Computed values

Within DFT (PBEsol), copper zinc germanium sulfide (Ama2, No. 40) (-1% biaxial strain in the (001) plane) is found to have a median of the optical transition energies of 3.805 eV, a ΔE vs. the undeformed cell of 1.227 meV/atom and an average in-plane normal stress (+ tensile, − compressive) of -1.003 GPa.
SbAlO₃ (R3m, No. 160) was studied in HSE06+BSE, where its median of the optical transition energies equals 6.618 eV.
KGaC₂O₆ (R3̄, No. 148) was studied in DFT (PBEsol), where its median of the optical transition energies equals 11.33 eV.
Within r²SCAN+D3(BJ), SiSe2 (Ibam) (remark: doubtful: it relaxed to a cell whose proportions differ from the given one's by over 8%) is found to have a median of the optical transition energies of 6.592 eV.
Pb₂ZnGe₂O₇ (P4̄2₁m, No. 113) was studied in DFT (PBEsol), where its median of the optical transition energies equals 6.806 eV.
Within r2SCAN meta-GGA, Cd₃HgS₄ (R3m, No. 160) (+3% biaxial strain in the (11-20) plane, other dimensions held) is found to have a median of the optical transition energies of 4.974 eV and an average in-plane normal stress (+ tensile, − compressive) of 3.588 GPa.
CuNbO₃ (P2₁/c, No. 14) (+1% biaxial strain in the (001) plane) was studied in HLE16, where its median of the optical transition energies equals 3.417 eV.
SrTaNO2 (Pmc21) (-2% uniaxial strain along [010]) was studied in DFT (PBEsol), where its median of the optical transition energies equals 5.618 eV, its ΔE vs. the undeformed cell equals 4.274 meV/atom and its applied uniaxial stress (σ > 0 for tension) equals -5.071 GPa.
Ba3PSb (Pmmn) was studied in TASK, where its median of the optical transition energies equals 4.661 eV.
Within DFT (PBEsol), BaSrBi₂O₆ (Cm, No. 8) (remark: doubtful: two programs disagree under PBEsol) is found to have a median of the optical transition energies of 2.408 eV.
CdZn₃O₄ (R3̄m, No. 166) (+2% biaxial strain in the (0001) plane, other dimensions held) was studied in r2SCAN meta-GGA, where its median of the optical transition energies equals 7.195 eV, its ΔE vs. the undeformed cell equals 10.33 meV/atom and its average in-plane normal stress (+ tensile, − compressive) equals 7.442 GPa.
Within HSE06+BSE, NaCuSe (Cmme, No. 67) (+1% biaxial strain in the (001) plane) is found to have a median of the optical transition energies of 4.534 eV.
CuAgSiSSe₂ (P2₁, No. 4) was studied in r2SCAN meta-GGA, where its median of the optical transition energies equals 4.768 eV.
Within r²SCAN+D3(BJ), gallium trichloride (P1̄, No. 2) is found to have a median of the optical transition energies of 10.07 eV.
Within G0W0+BSE, Na₃SF (Pm3̄m, No. 221) is found to have a median of the optical transition energies of 7.388 eV.
Within SOGGA, MgCdTe₂ (Amm2, No. 38) (+2% uniaxial strain along [010]) is found to have a median of the optical transition energies of 4.402 eV, a ΔE vs. the undeformed cell of 0.870 meV/atom and an applied uniaxial stress (σ > 0 for tension) of 0.462 GPa.